DFT results

When Sc3PbC [Pm-3m] (r2SCAN structure) is calculated with r2SCAN meta-GGA, the ρλ at constant λ is 20.1 ×10⁻¹⁶ Ω m².

We ran HSE06 hybrid DFT on Nb5Ga3 [I4/mcm, tetragonal] (r2SCAN-optimized geometry) and found that its resistivity–mean free path product for transport along a, constant-λ approximation is 32.9 ×10⁻¹⁶ Ω m², its ρ₀λ product along c (constant mean free path approximation) is 14.0 ×10⁻¹⁶ Ω m² and its ρ×λ figure of merit (constant mean free path, from the isotropic average of the conductivity tensor) is 22.7 ×10⁻¹⁶ Ω m².

We ran DFT (PBEsol) on Cu3Al [Pmmn, orthorhombic] (with lattice parameters ordered a < b) (remark: not checked against measurements) and found that its resistivity–mean free path product for transport along a, constant-λ approximation is 6.79 ×10⁻¹⁶ Ω m², its b-axis ρ₀λ figure of merit in the constant-mean-free-path approximation is 8.39 ×10⁻¹⁶ Ω m², its ρ₀λ product along c (constant mean free path approximation) is 7.78 ×10⁻¹⁶ Ω m² and its orientation-averaged ρ₀λ figure of merit in the constant-mean-free-path approximation is 7.60 ×10⁻¹⁶ Ω m².

When SrPdIn2 [Cmcm, orthorhombic] (structure optimized with r2SCAN, axes chosen so that b > c > a) is calculated with r2SCAN meta-GGA, the resistivity–mean free path product for transport along a, constant-λ approximation is 20.2 ×10⁻¹⁶ Ω m², the b-axis ρ₀λ figure of merit in the constant-mean-free-path approximation is 22.7 ×10⁻¹⁶ Ω m², the ρ₀λ product along c (constant mean free path approximation) is 14.5 ×10⁻¹⁶ Ω m² and the ρ×λ figure of merit (constant mean free path, from the isotropic average of the conductivity tensor) is 18.4 ×10⁻¹⁶ Ω m².

We ran HSE06 hybrid DFT on CaPdIn [Pnma, orthorhombic] (structure optimized with r2SCAN, axes chosen so that c > a > b) and found that its resistivity–mean free path product for transport along a, constant-λ approximation is 19.4 ×10⁻¹⁶ Ω m², its b-axis ρ₀λ figure of merit in the constant-mean-free-path approximation is 11.6 ×10⁻¹⁶ Ω m², its ρ₀λ product along c (constant mean free path approximation) is 23.6 ×10⁻¹⁶ Ω m² and its ρ×λ figure of merit (constant mean free path, from the isotropic average of the conductivity tensor) is 16.6 ×10⁻¹⁶ Ω m².

When Li2La2Si3 [Cmcm] (r2SCAN structure, axes a < c < b) is calculated with r2SCAN meta-GGA, the resistivity–mean free path product for transport along a, constant-λ approximation is 68.6 ×10⁻¹⁶ Ω m², the b-axis ρ₀λ figure of merit in the constant-mean-free-path approximation is 160 ×10⁻¹⁶ Ω m², the ρ₀λ product along c (constant mean free path approximation) is 65.5 ×10⁻¹⁶ Ω m² and the ρ×λ figure of merit (constant mean free path, from the isotropic average of the conductivity tensor) is 83.1 ×10⁻¹⁶ Ω m².

When Lu2NiSn6 [Cmmm, orthorhombic] (structure optimized with r2SCAN, axes chosen so that b > c > a) is calculated with LAK, the resistivity–mean free path product for transport along a, constant-λ approximation is 13.5 ×10⁻¹⁶ Ω m², the b-axis ρ₀λ figure of merit in the constant-mean-free-path approximation is 43.9 ×10⁻¹⁶ Ω m², the ρ₀λ product along c (constant mean free path approximation) is 16.5 ×10⁻¹⁶ Ω m² and the ρ×λ figure of merit (constant mean free path, from the isotropic average of the conductivity tensor) is 19.0 ×10⁻¹⁶ Ω m².

We ran r2SCAN with spin–orbit coupling on Ta3Be2 [P4/mbm, tetragonal] (remark: not checked against measurements; the phonons aren't converged) and found that its resistivity–mean free path product for transport along a, constant-λ approximation is 12.2 ×10⁻¹⁶ Ω m², its ρ₀λ product along c (constant mean free path approximation) is 6.86 ×10⁻¹⁶ Ω m² and its orientation-averaged ρ₀λ figure of merit in the constant-mean-free-path approximation is 9.68 ×10⁻¹⁶ Ω m².

We ran LAK on L12 ScRh3 (remark: not checked against measurements) and found that its ρλ at constant λ is 7.68 ×10⁻¹⁶ Ω m².

When Al6Re [Cmcm] (r2SCAN structure, axes b < a < c) is calculated with r2SCAN meta-GGA, the resistivity–mean free path product for transport along a, constant-λ approximation is 50.3 ×10⁻¹⁶ Ω m², the b-axis ρ₀λ figure of merit in the constant-mean-free-path approximation is 25.8 ×10⁻¹⁶ Ω m², the ρ₀λ product along c (constant mean free path approximation) is 21.8 ×10⁻¹⁶ Ω m² and the ρ×λ figure of merit (constant mean free path, from the isotropic average of the conductivity tensor) is 28.7 ×10⁻¹⁶ Ω m².

We ran LAK on LiCu2Ge [Fm-3m, cubic] (r2SCAN-optimized geometry) and found that its ρλ at constant λ is 9.41 ×10⁻¹⁶ Ω m².

We ran DFT (PBEsol) on LaPt5 [P6/mmm, hexagonal] (r2SCAN-optimized geometry) and found that its resistivity–mean free path product for transport along a, constant-λ approximation is 13.9 ×10⁻¹⁶ Ω m², its ρ₀λ product along c (constant mean free path approximation) is 7.11 ×10⁻¹⁶ Ω m² and its ρ×λ figure of merit (constant mean free path, from the isotropic average of the conductivity tensor) is 10.5 ×10⁻¹⁶ Ω m².

When YAgPb [P-62m, hexagonal] (r2SCAN-optimized geometry) is calculated with r2SCAN meta-GGA, the resistivity–mean free path product for transport along a, constant-λ approximation is 160 ×10⁻¹⁶ Ω m², the ρ₀λ product along c (constant mean free path approximation) is 68.1 ×10⁻¹⁶ Ω m² and the ρ×λ figure of merit (constant mean free path, from the isotropic average of the conductivity tensor) is 111 ×10⁻¹⁶ Ω m².

We ran LAK on LuCd3 [Cmcm, orthorhombic] (r²SCAN geometry, c < a < b setting) and found that its resistivity–mean free path product for transport along a, constant-λ approximation is 22.9 ×10⁻¹⁶ Ω m², its b-axis ρ₀λ figure of merit in the constant-mean-free-path approximation is 17.0 ×10⁻¹⁶ Ω m², its ρ₀λ product along c (constant mean free path approximation) is 11.2 ×10⁻¹⁶ Ω m² and its ρ×λ figure of merit (constant mean free path, from the isotropic average of the conductivity tensor) is 15.6 ×10⁻¹⁶ Ω m².

When WCoB [Pnma, orthorhombic] (structure optimized with r2SCAN, axes chosen so that c > a > b) is calculated with r2SCAN meta-GGA, the resistivity–mean free path product for transport along a, constant-λ approximation is 52.3 ×10⁻¹⁶ Ω m², the b-axis ρ₀λ figure of merit in the constant-mean-free-path approximation is 26.9 ×10⁻¹⁶ Ω m², the ρ₀λ product along c (constant mean free path approximation) is 46.8 ×10⁻¹⁶ Ω m² and the ρ×λ figure of merit (constant mean free path, from the isotropic average of the conductivity tensor) is 38.7 ×10⁻¹⁶ Ω m².

When LaCoAl4 [Pmma, orthorhombic] (relaxed using the r2SCAN functional, b the shortest axis and a the longest) is calculated with r2SCAN meta-GGA, the resistivity–mean free path product for transport along a, constant-λ approximation is 58.9 ×10⁻¹⁶ Ω m², the b-axis ρ₀λ figure of merit in the constant-mean-free-path approximation is 76.4 ×10⁻¹⁶ Ω m², the ρ₀λ product along c (constant mean free path approximation) is 55.8 ×10⁻¹⁶ Ω m² and the ρ×λ figure of merit (constant mean free path, from the isotropic average of the conductivity tensor) is 62.5 ×10⁻¹⁶ Ω m².

We ran DFT (PBEsol) on YIrSi [Pnma] (r2SCAN structure, axes b < a < c) and found that its resistivity–mean free path product for transport along a, constant-λ approximation is 33.4 ×10⁻¹⁶ Ω m², its b-axis ρ₀λ figure of merit in the constant-mean-free-path approximation is 20.0 ×10⁻¹⁶ Ω m², its ρ₀λ product along c (constant mean free path approximation) is 29.2 ×10⁻¹⁶ Ω m² and its ρ×λ figure of merit (constant mean free path, from the isotropic average of the conductivity tensor) is 26.3 ×10⁻¹⁶ Ω m².

When delta-WC (r2SCAN-optimized geometry) is calculated with r2SCAN with spin–orbit coupling, the resistivity–mean free path product for transport along a, constant-λ approximation is 30.4 ×10⁻¹⁶ Ω m², the ρ₀λ product along c (constant mean free path approximation) is 34.3 ×10⁻¹⁶ Ω m² and the ρ×λ figure of merit (constant mean free path, from the isotropic average of the conductivity tensor) is 31.6 ×10⁻¹⁶ Ω m².

When rock-salt ZrN [Fm-3m] is calculated with HSE06 hybrid DFT (remark: not checked against measurements), the ρλ at constant λ is 6.73 ×10⁻¹⁶ Ω m².

We ran HSE06 hybrid DFT on NbNiTe5 [Cmcm, orthorhombic] (r2SCAN-optimized geometry with lattice parameters a < b < c) (remark: without dispersion, so weakly bound layers or chains may lie too far apart) and found that its resistivity–mean free path product for transport along a, constant-λ approximation is 21.0 ×10⁻¹⁶ Ω m², its b-axis ρ₀λ figure of merit in the constant-mean-free-path approximation is 260 ×10⁻¹⁶ Ω m², its ρ₀λ product along c (constant mean free path approximation) is 37.5 ×10⁻¹⁶ Ω m² and its ρ×λ figure of merit (constant mean free path, from the isotropic average of the conductivity tensor) is 38.5 ×10⁻¹⁶ Ω m².

When ScPt2Si [Cmcm, orthorhombic] (structure optimized with r2SCAN, axes chosen so that b > c > a) is calculated with HSE06 hybrid DFT, the resistivity–mean free path product for transport along a, constant-λ approximation is 12.5 ×10⁻¹⁶ Ω m², the b-axis ρ₀λ figure of merit in the constant-mean-free-path approximation is 37.3 ×10⁻¹⁶ Ω m², the ρ₀λ product along c (constant mean free path approximation) is 40.3 ×10⁻¹⁶ Ω m² and the ρ×λ figure of merit (constant mean free path, from the isotropic average of the conductivity tensor) is 22.8 ×10⁻¹⁶ Ω m².

When TiNi2Cu [Pmmn] (with the a axis shorter than b) is calculated with RPBE (remark: not checked against measurements), the resistivity–mean free path product for transport along a, constant-λ approximation is 9.15 ×10⁻¹⁶ Ω m², the b-axis ρ₀λ figure of merit in the constant-mean-free-path approximation is 10.4 ×10⁻¹⁶ Ω m², the ρ₀λ product along c (constant mean free path approximation) is 21.6 ×10⁻¹⁶ Ω m² and the orientation-averaged ρ₀λ figure of merit in the constant-mean-free-path approximation is 11.9 ×10⁻¹⁶ Ω m².

We ran r2SCAN meta-GGA on PbNbS2 [P6_3/mmc, hexagonal] (r2SCAN-optimized geometry) and found that its resistivity–mean free path product for transport along a, constant-λ approximation is 18.5 ×10⁻¹⁶ Ω m², its ρ₀λ product along c (constant mean free path approximation) is 52.5 ×10⁻¹⁶ Ω m² and its ρ×λ figure of merit (constant mean free path, from the isotropic average of the conductivity tensor) is 23.6 ×10⁻¹⁶ Ω m².

We ran HSE06 hybrid DFT on Pd3Pb2As [Cmc2_1, orthorhombic] (r2SCAN-optimized geometry, lattice parameters a > b > c) and found that its resistivity–mean free path product for transport along a, constant-λ approximation is 29.2 ×10⁻¹⁶ Ω m², its b-axis ρ₀λ figure of merit in the constant-mean-free-path approximation is 22.2 ×10⁻¹⁶ Ω m², its ρ₀λ product along c (constant mean free path approximation) is 23.5 ×10⁻¹⁶ Ω m² and its ρ×λ figure of merit (constant mean free path, from the isotropic average of the conductivity tensor) is 24.6 ×10⁻¹⁶ Ω m².